Calculated properties

[HSE06-D3(BJ)//r²SCAN+rVV10] hydroxylated α-cristobalite SiO2(101) with 4.9 single silanols per nm², reaction O-Hf(C5H5)(NMe2)(OH)* + H2O → O-Hf(C5H5)(OH)2* + HNMe2 (co-reactant's ligand exchange; following O-H* + HfCp(NMe2)3 → O-Hf(C5H5)(NMe2)2* + HNMe2 and then O-Hf(C5H5)(NMe2)2* + H2O → O-Hf(C5H5)(NMe2)(OH)* + HNMe2; the grafted Hf is bonded to one O of the surface), 1.63 nm² cell (remark: r2SCAN+rVV10 missed its lab check on barriers): activation energy with respect to the adsorbed reactant = 0.35 eV, apparent barrier referenced to separated reactants = -0.36 eV, ΔE‡_rev (adsorbed products) = 0.92 eV, ΔE‡_overall, largest rise from any state to a subsequent one, desorption step included = 0.74 eV